compound & symmetry & case & functional & remark & result & measured \\
\hline
sodium strontium orthoborate (NaSrBO3) & P2_1/c, No. 14 & - & HSEsol & - & computed widest gap near the Fermi level 5.535 eV; computed gap between filled and empty levels 5.535 eV & - \\
NaLiSn2Br6 & R3, No. 146 & Sb-for-Sn substitution (site 1 of 2), substitution level 1/6 & DFT (LDA) & - & net spin moment of the cell 1 μB; largest spin moment on one atom 0.280 μB & - \\
BaTeO4 & P21/c & (001) surface, 13.5 Å film & DFT-PBEsol & - & ionization energy 5.41 eV & - \\
VWRu & P4/nmm, No. 129 & - & DFT-PBEsol & - & energy of formation -0.07 eV/atom & - \\
quadruple perovskite CaCu3Mn4O12 & Im-3 & Sb substituting for Mn, 1 in 8 & r2SCAN+rVV10 & - & largest spin moment on one atom 2.894 μB & - \\
MgGeAs2 & I-42d & Cu substituting for Ge, 1 in 10 & DFT-HSE06 & - & computed widest gap near the Fermi level 1.281 eV; computed gap between filled and empty levels 0.000 eV & - \\
Ge2BiSbSe5 & Cm, No. 8 & - & DFT (LDA) & - & energy of formation -0.24 eV/atom & - \\
Cd2HgS2Se & Cmc21 & - & DFT (LDA) & - & mean electron mass 0.06 m_e & - \\
Ca2Zn11CuGe4 & I4/mmm, No. 139 & - & N12 & doubtful: it includes the strain energy of another functional's geometry & energy of formation -0.16 eV/atom & - \\
LaNiGeN (100) surface & P4/nmm, No. 129 & 5.7 Å thick layer & DFT-r2SCAN & - & mean distance to the nearest neighbour 2.105 Å; distance between the film's outermost nuclei 4.171 Å; shortest distance between two atoms 1.892 Å & - \\
GeSi6 & R-3m & - & GW (G0W0@r2SCAN) & - & computed widest gap near the Fermi level 0.963 eV; computed gap between filled and empty levels 0.963 eV & - \\
K2HgTe2 & C2/m, No. 12 & - & DFT-r2SCAN & - & volume 44.0 Å³/atom & - \\
BeZn3TeS3 & R3m, No. 160 & - & PET-MAD-S 1.6 (machine-learned potential) & - & volume 20.2 Å³/atom & - \\
RhCu3Ga3 & P63/m & (0001) surface, 4.1 Å film & HISS & - & density of states within about 0.2 eV of the Fermi level 0.641 states/eV per atom & - \\
NbMnAs (10-10) surface & P-62m, No. 189 & 11.1 Å thick layer & DFT-HSE06 & not the ground state & density of states within about 0.2 eV of the Fermi level 0.380 states/eV per atom; spin polarisation near the Fermi level -0.41 %; largest spin moment on one atom 3.975 μB & - \\
indium (In) & P6_3/m, No. 176 & (0001) surface plane, 9.8 Å thick layer & DFT-HSE06 & - & work function 4.03 eV & In (I4/mmm): work function 4.09 eV (polycrystal, photoelectric effect) \\
TaNbGe (001) surface & Pnma, No. 62 & 16.9 Å thick layer & DFT-r2SCAN & - & density of states within about 0.2 eV of the Fermi level 0.474 states/eV per atom & - \\
YSc5InN7 & Cm & neutral Sc vacancy (site 4 of 5), 28-atom cell, from the pure elements & r2SCAN+D3(BJ) & - & defect formation energy 10.33 eV & - \\
Sr2Pt4Si3 (100) surface & I-4m2, No. 119 & 4.1 Å thick layer & DFT-PBEsol & - & surface energy 1.19 J/m2 & - \\
Cd2ZnS2Te & P3m1, No. 156 & - & DFT-r2SCAN & - & lattice constant a 4.220 Å; lattice constant c 20.56 Å & - \\
SnSi2 & P2/m, No. 10 & neutral vacancy on the Si sublattice (site 4 of 4), Si-rich limit, 24-atom supercell & r2SCAN+rVV10 & doubtful: it includes the strain energy of another functional's geometry & defect formation energy 1.48 eV & - \\
In2GaBNP3 & P1 & - & DFT-r2SCAN & - & energy of formation -0.24 eV/atom & - \\
Mg15Bi & P-6m2, No. 187 & In-for-Mg substitution (site 2 of 5), substitution level 1/30 & v2-sregTM & - & density of states within about 0.4 eV of the Fermi level 0.433 states/eV per atom & - \\
Ga2Si2O7 & P2_1/c, No. 14 & Al-for-Ga substitution, substitution level 1/8 & DFT-HSE06 & - & lattice constant a 4.745 Å; lattice constant b 9.411 Å; lattice constant c 5.537 Å; mean distance from the doped site to its 5 nearest neighbours 1.873 Å; change in volume per atom -0.655 % & - \\
In3Ga5TeSe7 & P3m1, No. 156 & Hg-for-Ga substitution (site 3 of 5), substitution level 1/15 & r2SCAN+D3(BJ) & - & substitution energy 1.00 eV & - \\
Ba2Pd3AuSn4 & P-4m2, No. 115 & - & vdW-DF2 & - & density of states within about 0.4 eV of the Fermi level 0.551 states/eV per atom & - \\
titanium nitride (TiN) & - & Re-for-Ti substitution, substitution level 1/16 & DFT-r2SCAN & - & density of states within about 0.4 eV of the Fermi level 0.436 states/eV per atom & - \\
Mo2N3 & Cm & (010) surface, 12.8 Å film & DFT-HSE06 & doubtful: the gap is so narrow that the bands may be crossed or inverted & computed band gap 0.14 eV & - \\
CdLaPd & P-62m, No. 189 & - & PET-OMAD-S (machine-learned potential) & - & energy of formation -0.68 eV/atom & - \\
MgCoO3 (0001) surface & R-3, No. 148 & 9.0 Å thick layer & PBEsol+SOC & doubtful: it includes the strain energy of another functional's geometry & surface energy 0.83 J/m2 & - \\
CsPbBr3 & R-3c & Bi substituting for Pb, 1 in 6 & DFT-PBEsol & - & substitution energy 1.69 eV & - \\
infinite-layer LaNiO2 & - & Cr-for-Ni substitution, substitution level 1/8 & DFT-r2SCAN & - & lattice constant a 3.957 Å; lattice constant c 3.374 Å; mean distance from the doped site to its 4 nearest neighbours 1.956 Å; change in volume per atom 0.529 % & - \\